{"compound": "L12 Pd₃Sn", "system": "manganese atom occupying a tin lattice site, 1/8 substitution", "method": "hybrid DFT (HSE06)", "remark": "doubtful: the moment doesn't fit the electron count, so bands are partly filled on this k-mesh", "calculated gap between filled and empty levels [eV]": 0.000, "net spin moment of the cell [μB]": 4.75, "largest spin moment on one atom [μB]": 4.406}
{"compound": "Au₅Cu₂Ni₂", "space_group": "Imm2", "method": "DFT (PBEsol)", "energy of formation [eV/atom]": 0.02}
{"compound": "Sc₃In₃Al₂N₈", "space_group": "P3m1", "system": "neutral interstitial oxygen, 32-atom host supercell", "method": "GW (G0W0@r2SCAN)", "calculated widest gap near the Fermi level [eV]": 2.484, "calculated gap between filled and empty levels [eV]": 2.484}
{"compound": "SrPuO4", "space_group": "R-3m", "system": "P substituting for O (4-fold site), 1 in 16", "method": "r2SCAN+SOC", "net spin moment of the cell [μB]": 6.832, "largest spin moment on one atom [μB]": 2.755, "largest orbital moment on one atom, in size [μB]": 1.515}
{"compound": "LaRh₆Sn₄", "space_group": "P6̄m2", "system": "antimony atom occupying a tin lattice site (9-fold site), 1/12 substitution", "method": "DFT (r2SCAN)", "density of states within about 0.4 eV of the Fermi level [states/eV per atom]": 0.446}
{"compound": "cinnabar-type mercury(II) oxide", "system": "cobalt atom occupying a mercury lattice site, 1/12 substitution", "method": "rVV10", "substitution energy [eV]": -0.36}
{"compound": "HfZrTi₂N₄(110) slab", "space_group": "P4mm", "system": "thickness t = 4.4 Å", "method": "MS-B86bl", "remark": "doubtful: it includes the strain energy of another functional's geometry", "surface energy [J/m2]": 1.33}
{"compound": "WRuO₄(100) slab", "space_group": "Cmmm", "system": "thickness t = 13.5 Å", "method": "DFT (r2SCAN)", "surface energy [J/m2]": 1.55}